Computed values

Task: estimate the r²SCAN-L result for Ti2NiLi5 (space group I4/mmm) (on the lattice of Ti2NiZn5).
Answer: DOS within ~0.2 eV of E<sub>F</sub> 0.988 states/eV per atom

Q: What does DFT (PBEsol) give for Mg<sub>4</sub>Pt<sub>2</sub>GaSn (space group P-6m2)?
A: The DOS within ~0.2 eV of E<sub>F</sub> is 0.183 states/eV per atom.